First-principles data

HSE gives Tl_{In} in Mg2La3In [C2/m] (site fraction 1/4) an energy of substitution of 0.19 eV.
r²SCAN predicts that Zn_{Al} (6-fold site) in MgGaAlO4 [Cm] (site fraction 1/8) has an energy of substitution of 6.09 eV.
MACE-MPA-0 (machine-learned potential) predicts that Sb substituting for P in Ba4P2S [I41/amd] (1 in 8) has an energy of substitution of 0.31 eV.
SevenNet-0 (machine-learned potential) predicts that Ni_{C} in SiC2N4 [Pn-3m] (site fraction 1/16) has an energy of substitution of 4.62 eV.
HSE predicts that Nb_{Al} (site 2 of 3) in MoAl5 [P6322] (site fraction 1/40) has an energy of substitution of 0.68 eV.
SevenNet-l3i5+D3(BJ) (machine-learned potential) predicts that In_{Nb} in Ba2LaNbO6 [C2/m] (site fraction 1/4) has an energy of substitution of 7.26 eV.
r2SCAN+rVV10 predicts that P_{C} (site 1 of 2) in carbon (C) [R-3m] (site fraction 1/64) has an energy of substitution of 3.43 eV.
HSE gives Mg_{Zr} in dizirconium silicide (Zr2Si) [I4/mcm] (site fraction 1/16) (remark: doubtful: it includes the strain energy of another functional's geometry) an energy of substitution of 1.99 eV.